Simulation summary

Task: estimate the a collision-limit estimate on r2SCAN-D4//PBE0-D3(BJ) result for the gas-phase reaction GaCl2Br → GaCl2 + Br (remark: not checked against measurements).
Answer: log10 of an upper bound on the high-pressure rate constant in s⁻¹ at 200 °C -20.9, log10 of an upper bound on the high-pressure rate constant in s⁻¹ at 300 °C -14.4 and log10 of an upper bound on the high-pressure rate constant in s⁻¹ at 400 °C -9.8